DFT-PBEsol run on Co3Ni3Ru2 (Pmmm, #47) finished: N(E) within ~0.2 eV of EF = 1.492 states/eV per atom, spin polarization near EF = -6.28 %, highest spin moment of any atom = 1.065 Bohr magnetons
DFT-r2SCAN run on Sc2PtCu2 (I4/mmm, #139), -0.8% uniaxial deformation along [110] finished: N(E) within ~0.2 eV of EF = 0.358 states/eV per atom, ΔE vs. the undeformed cell = 0.595 meV per atom, uniaxial stress (tension positive) = -1.464 GPa
GAM run on MgVBr6 (R-3) finished: N(E) within ~0.2 eV of EF = 0.634 states/eV per atom, spin polarization near EF = 99.79 %, highest spin moment of any atom = 1.581 Bohr magnetons
revTPSS run on A15 Ti3Ir (remark: doubtful: the cells may differ in a second way, such as a distortion that only some of them made, so their differences needn't come from the stated change) finished: N(E) within ~0.2 eV of EF = 1.349 states/eV per atom
DFT-HSE06 run on MgNi4Ga3 (R-3m, #166), at a pressure of 8 GPa finished: N(E) within ~0.2 eV of EF = 0.270 states/eV per atom
DFT (LDA) run on LaCoSi (P4/nmm) finished: N(E) within ~0.2 eV of EF = 0.644 states/eV per atom, spin polarization near EF = 16.15 %, highest spin moment of any atom = 0.167 Bohr magnetons
r2SCAN-L run on Ta4SnC2As (P-6m2, #187), ε_biax = +2.4% in the (0001) plane finished: N(E) within ~0.2 eV of EF = 0.342 states/eV per atom
MS1 run on PdAg (Pmmn) (remark: doubtful: the average over energy may be far from the value at the Fermi level itself, and can even change the other way) finished: N(E) within ~0.2 eV of EF = 0.665 states/eV per atom
DFT-r2SCAN run on Al4N2PAs (Cm, #8) finished: N(E) within ~0.2 eV of EF = 0.060 states/eV per atom
DFT-HSE06 run on Hg3Ag (Pmm2, #25) finished: N(E) within ~0.2 eV of EF = 0.270 states/eV per atom, average Fermi velocity = 11.09 10⁵ m/s
LDA (VWN) run on Mn2PtPdNi2 (P4/mmm), at 2 GPa finished: N(E) within ~0.2 eV of EF = 1.228 states/eV per atom, spin polarization near EF = -7.24 %, highest spin moment of any atom = 3.362 Bohr magnetons
optPBE-vdW run on Mn2Pt3Ni2 (Cm, #8) finished: N(E) within ~0.2 eV of EF = 1.226 states/eV per atom, spin polarization near EF = -17.65 %, highest spin moment of any atom = 3.590 Bohr magnetons
DFT-HSE06 run on PtTi4Al5 (P4/m), +1.2% uniaxial strain along [001] finished: N(E) within ~0.2 eV of EF = 0.356 states/eV per atom
DFT-PBEsol run on Zr2GaB (R-3m), +1% biaxial strain in the (11-20) plane, other dimensions held finished: N(E) within ~0.2 eV of EF = 0.498 states/eV per atom, average Fermi velocity = 4.349 10⁵ m/s, ΔE vs. the undeformed cell = 2.843 meV per atom, average in-plane stress (tensile positive) = 2.592 GPa
DFT (LDA) run on MnRhNiAl (Pmmm, #47) finished: N(E) within ~0.2 eV of EF = 0.411 states/eV per atom, average Fermi velocity = 4.371 10⁵ m/s, spin polarization near EF = 4.91 %, shear modulus (VRH average) = 74.57 GPa, Young's modulus (Voigt–Reuss–Hill average) = 199.9 GPa, highest spin moment of any atom = 3.370 Bohr magnetons
DFT-r2SCAN run on Ti2PdNiSi4 (Pm, #6) finished: N(E) within ~0.2 eV of EF = 0.553 states/eV per atom